Calculated properties

Sn-doped antipolar orthorhombic Pbca ZrO2 with 6.25% of the cation sites occupied by Sn, on a (111) polar-phase template at 0% epitaxial strain, in its own energetically favored orientation, one Zr30Sn2O64 quasirandom configuration; r2SCAN+rVV10; average Bader charge of Sn: 2.60 e; average Bader charge of Zr: 2.69 e; average Bader charge of O: -1.34 e